crystal  symmetry  case  method  calculated band-gap energy [eV]
MoW3  Immm  (010) biaxial strain, ε = -1%  HSE  0.0
GaAl2As2Sb  I-4m2  +1.5% uniaxial strain along [100]  GW (G0W0@PBEsol)  1.6
Sb6WO12  R-3  -  r2SCAN+D3(BJ)  2.8
W3Te4  P6_3/m  -  vdW-DF-cx  0.0
SrMg2N2  P-3m1  (0001) biaxial strain, ε = -1%  vdW-DF  1.6
chalcopyrite ZnSiN2  -  (110) biaxial strain, ε = -1%  HISS  5.3
AuCl  I41/amd  +3% biaxial strain in the (001) plane  HSE06@PBE  2.7
La2NiZn  Fm-3m  -  HSE  0.0
La3MnSb  P4mm  -  r²SCAN  0.0
Mg2ZrIn  P4/mmm  -  revTPSS  0.0
half-Heusler VRuSb  F-43m  -  r²SCAN  0.4
La2PdGe  Amm2  -  HSE  0.0